* InLi₂Pb [Pmmm, orthorhombic], P4/mmm ordering, 33% unlike pairs: PET-MAD-S 1.6 (machine-learned potential) (remark: doubtful: it relaxed to a cell whose proportions differ from the given one's by over 8%) energy measured from that of the P4/mmm ordering with an unlike-pair fraction of 67% 1.063 meV atom⁻¹